Relaxed structures from a DFT study of Si on As's site at the Ga core of the Frank partial of vacancy type in GaAs (F-43m)

They can include metastable forms and reference structures, such as a clean host or a free molecule. Learned potentials proposed many of the starting structures, and made any amorphous part.

The defect in the dipole's cell (As307Ga308Si, net moment 1 μB), relaxed in r2SCAN:
616
Lattice="21.3215 -21.2769 -1.8854 20.0624 21.2769 1.9412 0 0 16.0337" pbc="T T T"
As 23.966 -11.879 0.049
Ga 26.285 -11.046 0.026
As 26.287 -8.591 0.03
Ga 28.534 -7.622 -0.003
As 33.061 -7.44 0.036
Ga 7.866 -6.639 0.043
As 28.493 -5.22 0.022
Ga 24.021 -4.541 0.046
As 7.917 -4.17 0.032
Ga 30.52 -3.866 0.025
Ga 10.281 -3.616 -0.032
Ga 3.353 -2.957 0.03
As 24.15 -2.106 0.035
As 3.497 -0.472 0.042
As 37.709 -0.354 0.049
As 19.104 -18.344 0.091
Ga 21.491 -17.581 0.093
As 21.58 -15.119 0.072
Ga 23.937 -14.341 0.059
Ga 16.945 -14.101 0.077
As 17.001 -11.635 0.07
Ga 19.347 -10.948 0.064
Ga 12.431 -10.401 0.077
As 19.381 -8.497 0.062
As 12.448 -7.946 0.089
Ga 21.704 -7.753 0.052
Ga 14.817 -7.388 0.059
Ga 35.269 -6.253 0.052
As 21.717 -5.307 0.052
As 14.852 -4.956 0.061
Ga 17.198 -4.325 0.067
As 35.273 -3.729 0.052
Ga 37.635 -2.85 0.056
As 17.258 -1.907 0.091
Ga 19.575 -1.172 0.072
Ga 26.433 -1.214 0.068
Ga 12.708 -0.594 0.095
Ga 29.44 -1.678 0.191
Ga 14.96 2.12 0.217
As 12.604 1.738 0.87
Ga 9.471 7.567 1.787
As 7.358 6.181 1.938
As 14.091 7.66 1.924
As 9.53 10.026 1.876
As 16.306 11.028 1.95
Ga 11.677 11.34 1.914
Ga 27.458 -14.292 2.034
As 27.471 -11.791 2.039
Ga 29.683 -10.624 2.015
As 29.747 -8.161 2.03
Ga 25.144 -7.782 2.039
Ga 31.867 -6.775 2.039
As 25.151 -5.341 2.042
Ga 27.389 -4.368 2.023
As 31.856 -4.24 2.039
As 4.505 -3.835 2.032
Ga 6.895 -3.166 2.034
Ga 34.043 -2.923 2.046
Si 27.713 -2.009 2.028
Ga 23.033 -1.257 2.047
As 7.174 -0.653 2.023
As 34.06 -0.298 2.04
Ga 4.813 0.317 2.021
Ga 31.86 1 2.029
As 23.006 1.174 2.044
Ga 25.314 1.956 2.031
As 4.968 2.817 2.01
As 32.156 3.48 2.021
Ga 7.376 3.605 2.017
Ga 34.54 4.031 2.023
As 25.306 4.364 2.021
As 18.541 4.525 2.043
Ga 27.652 4.926 2.019
Ga 20.83 5.303 2.025
As 34.651 6.519 2.012
As 27.727 7.361 2.004
As 20.847 7.743 1.992
Ga 30.105 7.866 2.007
Ga 23.161 8.481 1.996
Ga 16.338 8.586 1.962
As 30.125 10.324 1.998
As 23.188 10.925 1.981
Ga 25.528 11.604 1.988
Ga 18.612 11.867 1.964
As 25.563 14.052 1.977
As 18.636 14.323 1.955
Ga 20.976 15.105 1.966
As 21.044 17.564 1.958
As 22.679 -18.408 2.102
Ga 17.935 -17.492 2.094
As 25.116 -15.15 2.067
As 18.06 -15.013 2.08
Ga 20.42 -14.281 2.077
As 20.475 -11.818 2.068
As 13.548 -11.334 2.071
Ga 22.811 -11.052 2.056
Ga 15.9 -10.714 2.074
As 22.836 -8.597 2.053
As 15.925 -8.264 2.074
As 8.96 -7.565 2.055
Ga 18.273 -7.62 2.067
Ga 11.31 -6.961 2.064
As 18.301 -5.183 2.071
As 11.327 -4.477 2.07
Ga 20.617 -4.452 2.059
Ga 13.737 -4.113 2.067
As 20.715 -2.016 2.061
As 13.714 -1.718 2.075
Ga 16.092 -1.073 2.081
Ga 38.95 0.454 2.051
As 16.262 1.319 2.092
Ga 18.53 2.094 2.062
Ga 13.994 5.265 2.126
As 11.571 4.745 2.536
As 12.749 1.5 3.386
As 10.848 6.882 3.662
Ga 29.442 -1.678 3.862
Ga 12.893 8.283 3.906
As 12.888 10.719 3.923
As 15.145 14.253 3.943
As 17.5 17.599 3.948
As 19.968 20.876 3.948
Ga 26.272 -11.045 4.046
As 26.278 -8.589 4.048
As 12.45 -7.935 4.045
Ga 28.509 -7.588 4.036
As 33.066 -7.453 4.037
As 28.478 -5.196 4.035
Ga 24.024 -4.543 4.043
As 35.273 -3.73 4.045
Ga 3.354 -2.96 4.028
Ga 26.434 -1.222 3.995
As 3.502 -0.476 4
Ga 1.162 0.396 3.996
As 30.539 0.47 4.039
Ga 35.357 0.516 4.034
Ga 21.872 2.015 4.045
Ga 15.045 2.115 4.028
As 8.555 2.612 4.045
As 35.615 3.047 4.032
Ga 3.748 3.65 3.995
As 28.743 4.116 4.041
As 21.919 4.451 4.036
Ga 31.127 4.482 4.037
Ga 24.225 5.193 4.041
Ga 17.434 5.348 4.045
As 31.212 6.941 4.017
Ga 33.576 7.483 4.02
As 24.273 7.624 4.001
As 17.439 7.781 3.986
Ga 26.613 8.275 3.987
Ga 19.736 8.586 3.997
As 26.643 10.71 3.986
As 19.749 11.035 3.975
Ga 29.017 11.252 4
Ga 15.13 11.776 3.952
Ga 22.075 11.798 3.983
As 22.12 14.254 3.972
Ga 24.474 14.969 3.983
Ga 17.464 15.13 3.956
Ga 19.87 18.399 3.957
As 19.105 -18.345 4.101
Ga 21.492 -17.585 4.107
As 21.578 -15.122 4.085
Ga 23.934 -14.345 4.075
Ga 16.942 -14.107 4.082
As 23.959 -11.882 4.063
As 17 -11.641 4.075
Ga 19.346 -10.95 4.072
Ga 12.437 -10.39 4.06
As 19.382 -8.499 4.07
Ga 21.705 -7.755 4.059
Ga 14.815 -7.369 4.084
Ga 7.859 -6.635 4.059
Ga 35.271 -6.255 4.055
As 21.72 -5.309 4.061
As 14.843 -4.931 4.093
Ga 17.194 -4.322 4.076
As 7.902 -4.162 4.063
Ga 30.519 -3.863 4.05
Ga 37.634 -2.849 4.061
As 24.15 -2.109 4.056
As 17.258 -1.904 4.065
Ga 19.575 -1.167 4.052
Ga 12.713 -0.786 4.134
As 37.708 -0.353 4.053
Ga 8.249 0.111 4.147
As 26.405 1.161 4.053
As 19.571 1.264 4.09
As 15.171 4.509 4.087
Ga 10.271 -3.64 4.176
Ga 11.029 3.091 4.25
As 10.356 -1.222 4.815
Ga 28.624 1.821 4.796
Ga 9.557 7.324 5.787
As 9.596 9.874 5.831
As 7.347 6.144 5.901
As 13.993 7.53 5.938
Ga 11.677 11.318 5.922
Ga 27.492 -14.315 6.048
As 27.488 -11.809 6.037
Ga 29.716 -10.674 5.959
As 29.773 -8.198 6.006
Ga 31.877 -6.775 6.033
Ga 27.406 -4.382 6.048
As 31.873 -4.248 6.041
As 4.469 -3.85 6.041
Ga 22.992 -1.263 6.046
As 34.128 -0.335 6.048
Ga 4.666 0.337 6.03
Ga 31.931 0.862 6.039
As 22.951 1.165 6.05
Ga 25.227 1.915 6.043
As 4.951 2.819 5.999
As 32.151 3.407 6.028
Ga 7.375 3.597 6.017
Ga 34.522 4.019 6.034
As 25.344 4.345 6.029
Ga 27.675 5.057 6.024
Ga 20.812 5.292 6.04
As 34.647 6.509 6.026
As 27.712 7.456 6.011
As 20.859 7.734 5.998
Ga 30.108 7.884 6.015
Ga 16.25 8.519 5.98
Ga 23.17 8.482 6.002
As 30.133 10.338 6.007
As 23.189 10.924 5.989
As 16.281 10.982 5.961
Ga 25.533 11.585 5.996
Ga 18.591 11.844 5.974
As 25.562 14.039 5.99
As 18.626 14.307 5.963
Ga 20.968 15.097 5.972
As 21.042 17.559 5.962
As 22.69 -18.407 6.114
Ga 17.933 -17.491 6.102
As 25.135 -15.151 6.075
As 18.057 -15.011 6.09
Ga 20.417 -14.278 6.086
As 20.475 -11.815 6.078
As 13.536 -11.315 6.078
Ga 22.81 -11.045 6.067
Ga 15.897 -10.729 6.079
As 22.838 -8.588 6.065
As 15.925 -8.284 6.076
Ga 25.146 -7.766 6.052
As 8.974 -7.572 6.061
Ga 18.269 -7.627 6.074
Ga 11.359 -7.09 6.077
As 25.149 -5.316 6.056
As 18.294 -5.192 6.076
As 11.413 -4.662 6.083
Ga 20.609 -4.46 6.064
Ga 13.749 -4.01 6.1
Ga 6.837 -3.167 6.064
Ga 34.066 -2.944 6.052
As 20.675 -2.026 6.064
As 27.746 -1.954 6.062
As 13.862 -1.566 6.141
Ga 16.212 -1.03 6.085
As 6.925 -0.637 6.084
Ga 38.958 0.452 6.058
As 16.062 1.372 6.134
Ga 18.396 2.109 6.078
As 18.511 4.536 6.069
Ga 13.896 5.079 6.073
As 12.11 3.432 6.383
As 10.387 -1.186 7.342
Ga 28.618 1.825 7.27
As 10.704 6.861 7.843
Ga 12.826 8.205 7.934
As 12.87 10.671 7.932
As 15.138 14.247 7.949
Ga 26.287 -11.044 8.045
As 26.291 -8.587 8.049
Ga 28.538 -7.618 8.025
As 33.065 -7.446 8.043
As 28.515 -5.211 8.039
As 7.917 -4.17 8.048
Ga 10.281 -3.616 7.985
Ga 3.353 -2.957 8.047
Ga 29.523 -1.703 8.016
Ga 26.364 -1.231 8.041
Ga 8.336 0.207 7.963
Ga 1.16 0.397 8.035
As 30.533 0.488 8.037
As 26.404 1.151 8.034
As 8.586 2.82 8.045
As 35.615 3.044 8.039
Ga 3.768 3.65 8.005
As 28.736 4.12 8.012
As 21.926 4.449 8.039
Ga 31.124 4.477 8.017
Ga 24.228 5.194 8.015
As 31.21 6.937 8.018
Ga 33.57 7.495 8.024
As 24.27 7.624 8.013
As 17.447 7.781 7.981
Ga 26.611 8.272 8.032
Ga 19.742 8.584 7.991
As 26.64 10.706 8.011
As 19.748 11.031 7.98
Ga 29.011 11.249 8.01
Ga 15.109 11.762 7.955
Ga 22.073 11.793 7.989
As 22.11 14.248 7.98
Ga 24.46 14.958 7.987
Ga 17.461 15.128 7.962
As 17.502 17.6 7.954
Ga 19.876 18.402 7.964
As 19.993 20.879 7.956
As 19.104 -18.343 8.107
Ga 21.491 -17.581 8.11
As 21.581 -15.118 8.089
Ga 23.938 -14.34 8.076
Ga 16.943 -14.103 8.094
As 23.968 -11.877 8.066
As 16.999 -11.637 8.087
Ga 19.345 -10.95 8.082
Ga 12.43 -10.402 8.094
As 19.378 -8.5 8.079
As 12.447 -7.947 8.106
Ga 21.7 -7.756 8.069
Ga 14.815 -7.389 8.076
Ga 7.866 -6.639 8.06
Ga 35.272 -6.257 8.066
As 21.708 -5.311 8.07
As 14.85 -4.957 8.077
Ga 24.008 -4.547 8.058
Ga 17.196 -4.326 8.083
Ga 30.555 -3.876 8.059
As 35.278 -3.733 8.063
Ga 37.637 -2.851 8.07
As 24.102 -2.113 8.058
As 17.253 -1.908 8.104
Ga 19.569 -1.172 8.081
Ga 12.71 -0.595 8.111
As 3.497 -0.472 8.059
As 37.71 -0.355 8.065
Ga 35.36 0.513 8.062
As 19.573 1.259 8.053
Ga 21.871 2.014 8.054
As 15.113 4.525 8.116
Ga 17.39 5.35 8.078
Ga 14.96 2.119 8.233
Ga 10.73 4.352 8.158
As 12.605 1.737 8.887
Ga 9.472 7.564 9.804
As 14.09 7.662 9.94
As 9.533 10.022 9.893
Ga 11.679 11.338 9.925
Ga 29.686 -10.628 10.031
As 29.761 -8.165 10.047
Ga 27.409 -4.389 10.041
As 4.505 -3.835 10.049
As 27.73 -1.958 10.046
As 7.174 -0.653 10.04
Ga 4.813 0.316 10.037
Ga 31.87 0.984 10.046
Ga 25.303 1.952 10.047
As 4.968 2.817 10.027
As 32.154 3.469 10.038
Ga 7.376 3.604 10.034
Ga 34.537 4.028 10.04
As 25.303 4.36 10.038
Ga 27.648 4.926 10.036
Ga 20.828 5.303 10.042
As 7.359 6.18 9.955
As 34.649 6.516 10.029
As 27.725 7.36 10.021
As 20.846 7.743 10.009
Ga 30.104 7.863 10.024
Ga 23.16 8.483 10.012
Ga 16.337 8.587 9.979
As 30.124 10.321 10.015
As 23.187 10.926 9.998
As 16.305 11.029 9.965
Ga 25.528 11.604 10.005
Ga 18.612 11.867 9.98
As 25.563 14.052 9.994
As 18.635 14.323 9.971
Ga 20.975 15.105 9.982
As 21.043 17.564 9.975
As 22.679 -18.408 10.119
Ga 17.935 -17.492 10.11
As 25.117 -15.15 10.083
As 18.061 -15.013 10.097
Ga 20.422 -14.279 10.094
Ga 27.459 -14.293 10.051
As 20.478 -11.815 10.084
As 27.473 -11.792 10.056
As 13.546 -11.336 10.087
Ga 22.814 -11.047 10.073
Ga 15.898 -10.716 10.09
As 22.84 -8.589 10.07
As 15.922 -8.266 10.091
Ga 25.15 -7.77 10.056
As 8.96 -7.565 10.071
Ga 18.269 -7.622 10.084
Ga 11.31 -6.961 10.081
Ga 31.89 -6.785 10.056
As 25.151 -5.32 10.058
As 18.295 -5.185 10.088
As 11.327 -4.477 10.086
Ga 20.609 -4.455 10.076
As 31.893 -4.274 10.056
Ga 13.737 -4.113 10.084
Ga 6.895 -3.166 10.05
Ga 34.057 -2.933 10.063
As 20.69 -2.018 10.079
As 13.714 -1.718 10.092
Ga 22.996 -1.249 10.064
Ga 16.093 -1.073 10.098
As 34.067 -0.307 10.057
Ga 38.951 0.454 10.068
As 22.994 1.179 10.061
As 16.261 1.319 10.11
Ga 18.528 2.094 10.079
As 18.54 4.525 10.06
Ga 13.995 5.266 10.142
As 11.572 4.744 10.551
As 12.749 1.499 11.403
As 10.85 6.88 11.679
Ga 12.893 8.285 11.922
As 12.887 10.721 11.939
Ga 28.513 -7.585 12.041
Ga 30.553 -3.873 12.048
Ga 3.353 -2.96 12.045
As 3.502 -0.476 12.017
Ga 1.162 0.396 12.013
Ga 15.045 2.115 12.046
As 35.615 3.047 12.048
Ga 3.748 3.65 12.012
As 31.21 6.935 12.034
Ga 33.573 7.48 12.036
As 24.272 7.625 12.016
As 17.438 7.782 12.003
Ga 26.613 8.275 12.004
Ga 19.736 8.587 12.014
As 26.643 10.71 12.003
As 19.747 11.035 11.992
Ga 29.017 11.251 12.016
Ga 15.129 11.776 11.968
Ga 22.074 11.798 12
As 15.144 14.253 11.96
As 22.119 14.255 11.989
Ga 24.473 14.969 12
Ga 17.464 15.13 11.973
As 17.5 17.599 11.965
Ga 19.87 18.399 11.974
As 19.969 20.876 11.965
As 19.105 -18.344 12.118
Ga 21.492 -17.584 12.123
As 21.579 -15.121 12.101
Ga 23.935 -14.344 12.091
Ga 16.942 -14.108 12.099
As 23.96 -11.879 12.08
As 17 -11.642 12.092
Ga 19.345 -10.951 12.089
Ga 26.274 -11.043 12.061
Ga 12.437 -10.39 12.076
As 26.282 -8.584 12.062
As 19.379 -8.501 12.086
As 12.449 -7.935 12.061
Ga 21.702 -7.758 12.076
As 33.07 -7.458 12.064
Ga 14.814 -7.369 12.101
Ga 7.859 -6.635 12.075
Ga 35.273 -6.259 12.075
As 21.711 -5.313 12.077
As 28.501 -5.189 12.051
As 14.841 -4.932 12.111
Ga 24.013 -4.549 12.064
Ga 17.192 -4.323 12.094
As 7.902 -4.162 12.08
As 35.278 -3.734 12.068
Ga 37.636 -2.85 12.08
As 24.103 -2.115 12.067
As 17.254 -1.904 12.086
Ga 29.521 -1.701 12.075
Ga 19.569 -1.166 12.077
Ga 26.366 -1.236 12.057
As 37.709 -0.354 12.07
As 30.535 0.488 12.056
Ga 35.359 0.515 12.052
As 26.403 1.147 12.06
As 19.567 1.265 12.109
Ga 21.867 2.017 12.067
As 8.556 2.612 12.062
As 28.737 4.114 12.058
As 15.171 4.51 12.104
As 21.918 4.452 12.054
Ga 31.124 4.475 12.055
Ga 24.223 5.195 12.057
Ga 17.434 5.348 12.063
Ga 10.271 -3.64 12.193
Ga 12.714 -0.786 12.152
Ga 8.249 0.11 12.164
Ga 11.029 3.091 12.267
As 10.357 -1.222 12.832
Ga 28.618 1.823 12.818
Ga 9.558 7.323 13.803
As 9.599 9.871 13.847
As 7.348 6.143 13.917
Ga 11.68 11.316 13.944
Ga 29.716 -10.675 13.971
As 29.772 -8.198 14.016
As 27.747 -1.954 14.042
Ga 4.666 0.337 14.047
Ga 25.228 1.916 14.05
As 4.952 2.819 14.016
As 32.151 3.407 14.048
Ga 7.376 3.597 14.034
As 25.344 4.345 14.042
Ga 27.675 5.058 14.041
As 34.647 6.508 14.042
As 13.992 7.532 13.956
As 27.712 7.456 14.028
As 20.858 7.735 14.015
Ga 30.107 7.884 14.031
Ga 16.25 8.519 13.997
Ga 23.17 8.482 14.019
As 30.132 10.338 14.023
As 23.188 10.924 14.006
As 16.28 10.983 13.979
Ga 25.533 11.585 14.013
Ga 18.591 11.845 13.992
As 25.562 14.039 14.007
As 18.625 14.307 13.98
Ga 20.968 15.096 13.989
As 21.041 17.559 13.979
As 22.69 -18.407 14.131
Ga 17.933 -17.49 14.119
As 25.135 -15.151 14.092
As 18.058 -15.011 14.106
Ga 20.417 -14.278 14.103
Ga 27.492 -14.315 14.064
As 20.475 -11.814 14.094
As 27.488 -11.809 14.052
As 13.537 -11.313 14.094
Ga 22.81 -11.045 14.084
Ga 15.898 -10.728 14.096
As 22.838 -8.587 14.08
As 15.925 -8.283 14.093
Ga 25.147 -7.765 14.067
As 8.974 -7.572 14.077
Ga 18.27 -7.626 14.092
Ga 11.359 -7.09 14.094
Ga 31.877 -6.775 14.059
As 25.149 -5.316 14.068
As 18.295 -5.191 14.094
As 11.413 -4.662 14.1
Ga 20.609 -4.46 14.083
Ga 27.407 -4.383 14.058
As 31.872 -4.247 14.066
Ga 13.749 -4.009 14.118
As 4.469 -3.85 14.058
Ga 6.837 -3.167 14.081
Ga 34.066 -2.944 14.072
As 20.676 -2.026 14.088
Ga 22.993 -1.263 14.079
Ga 16.212 -1.03 14.107
As 6.925 -0.638 14.1
As 34.128 -0.335 14.065
Ga 38.958 0.452 14.076
Ga 31.931 0.862 14.056
As 22.951 1.165 14.067
Ga 18.396 2.11 14.098
Ga 34.522 4.019 14.051
As 18.511 4.537 14.087
Ga 13.897 5.081 14.09
Ga 20.812 5.292 14.059
As 13.862 -1.565 14.16
As 16.062 1.373 14.152
As 12.11 3.434 14.4
Ga 28.625 1.825 15.292
As 10.386 -1.186 15.359
As 10.704 6.862 15.861
Ga 8.336 0.206 15.98
As 26.406 1.166 16.04
Ga 3.768 3.65 16.021
As 28.742 4.122 16.029
Ga 31.128 4.484 16.034
Ga 24.23 5.192 16.031
As 31.212 6.942 16.034
Ga 33.572 7.497 16.04
As 24.271 7.623 16.029
As 17.447 7.781 15.998
Ga 12.826 8.206 15.955
Ga 26.611 8.272 16.049
Ga 19.742 8.584 16.008
As 12.87 10.671 15.954
As 26.64 10.706 16.028
As 19.748 11.032 15.997
Ga 29.011 11.249 16.026
Ga 15.109 11.762 15.975
Ga 22.073 11.793 16.007
As 15.138 14.247 15.97
As 22.11 14.247 15.997
Ga 24.46 14.958 16.004
Ga 17.461 15.129 15.981
As 17.502 17.6 15.973
Ga 19.876 18.402 15.982
As 19.993 20.879 15.973
Ga 1.16 0.397 16.052
As 30.537 0.471 16.054
Ga 35.358 0.514 16.08
As 19.577 1.259 16.071
Ga 21.876 2.013 16.075
As 8.586 2.82 16.062
As 35.615 3.045 16.055
As 21.927 4.449 16.057
As 15.112 4.525 16.134
Ga 17.39 5.351 16.096
Ga 10.73 4.354 16.177
